[DFT-HSE06] CSiTi₂ in R3m: cell volume per atom = 13 Å^3/atom
[DFT-HSE06] CsCl-type potassium hydride in Pm3̄m, (001)-plane biaxial strain: -1.2%: softest optical mode frequency at q = 0 (negative if unstable) = 417.3 1/cm